DFT results

We ran DFT-r2SCAN on vanadium substituting for Ta in PdTa in P4/nmm (substituted fraction x = 1/16) and found that its a-axis length is 3.277 Å, its c-axis length is 6.058 Å, its average of the 14 shortest interatomic distances from the doping site is 2.939 Å and its volume change per atom is -0.773 %. We ran DFT-r2SCAN on the point defect Sb(Te) (site 1 of 5) in Cd4STe5Zn2 in Cm (substituted fraction x = 1/15) and found that its a-axis length is 19.61 Å, its b lattice parameter is 4.382 Å, its c-axis length is 8.925 Å, its average of the 4 shortest interatomic distances from the doping site is 2.713 Å and its volume change per atom is -0.182 %. When Mo substituting for W (next to 6 S) in WSSe in P-6m2 (1 in 8) is calculated with r²SCAN+D3(BJ), the a-axis length is 3.232 Å, the c-axis length is 12.73 Å, the average of the 6 shortest interatomic distances from the doping site is 2.423 Å and the volume change per atom is -0.050 %. We ran rVV10 on the point defect Si(As) in AsSb4Te7 in P-3m1 (substituted fraction x = 1/4) and found that its a-axis length is 4.418 Å, its c-axis length is 23.40 Å, its average of the 6 shortest interatomic distances from the doping site is 2.996 Å and its volume change per atom is -0.217 %. When MnN3SrZr in P2_1/m is calculated with DFT-PBEsol, the a-axis length is 7.175 Å, the b lattice parameter is 3.302 Å, the c-axis length is 7.498 Å, the ρ_calc is 5.313 g/cm^3, the mean nearest-neighbour (NN) spacing is 2.049 Å and the β angle of the conventional unit cell is 104.0 °. When IrMnRhTa in I-4m2 is calculated with DFT-PBEsol, the a-axis length is 3.907 Å and the c-axis length is 7.440 Å. We ran DFT-r2SCAN on GeS3Sc4 in I4/mmm and found that its a-axis length is 5.291 Å, its c-axis length is 10.60 Å, its ρ_calc is 3.903 g/cm^3, its mean nearest-neighbour (NN) spacing is 2.641 Å and its closest atom–atom distance is 2.634 Å. We ran DFT-HSE06 on HfO4Zn2 in C2/m and found that its a-axis length is 11.18 Å, its b lattice parameter is 3.258 Å and its c-axis length is 5.186 Å. When HfMgPd2 in Cmmm is calculated with DFT-PBEsol, the a-axis length is 4.595 Å, the b lattice parameter is 4.600 Å, the c-axis length is 6.480 Å, the ρ_calc is 10.08 g/cm^3, the mean nearest-neighbour (NN) spacing is 2.795 Å and the mean Hf–neighbor distance (8 nearest neighbors) is 2.780 Å. When Pb3SeSn3Te5 in P2/m is calculated with DFT-r2SCAN, the a-axis length is 7.840 Å, the b lattice parameter is 4.520 Å and the c-axis length is 11.08 Å. We ran DFT-r2SCAN on the point defect Pb(Ga) in Ga2Hf2Ti in P4/mbm (substituted fraction x = 1/12) and found that its a-axis length is 7.027 Å, its c-axis length is 3.792 Å, its average of the 9 shortest interatomic distances from the doping site is 2.882 Å and its volume change per atom is 1.863 %. We ran DFT-r2SCAN on MgPd4Sn2 in R-3m and found that its a-axis length is 4.461 Å and its c-axis length is 21.89 Å. When the point defect Si(C) in cadmium oxalate in P2_1/c (substituted fraction x = 1/8) is calculated with DFT-HSE06, the a-axis length is 6.085 Å, the b lattice parameter is 5.360 Å, the c-axis length is 6.589 Å, the average of the 2 shortest interatomic distances from the doping site is 1.581 Å and the volume change per atom is 3.160 %. When ordered AgBr0.5Cl1.5 in Pm is calculated with r²SCAN+D3(BJ), the a-axis length is 6.659 Å, the b lattice parameter is 3.606 Å, the c-axis length is 6.773 Å, the ρ_calc is 4.515 g/cm^3, the mean nearest-neighbour (NN) spacing is 2.486 Å and the mean Ag–neighbor distance (4 nearest neighbors) is 2.494 Å. When the point defect Ga(Si) (next to 7 Co and 1 Pt) in Co3NiPt2Si3 in P3m1 (substituted fraction x = 1/12) is calculated with DFT-r2SCAN, the a-axis length is 3.823 Å, the c-axis length is 9.373 Å, the average of the 8 shortest interatomic distances from the doping site is 2.380 Å and the volume change per atom is 0.807 %. When CaZrIr4Si4 in P4/mmm is calculated with DFT-r2SCAN, the a-axis length is 4.024 Å and the c-axis length is 9.898 Å.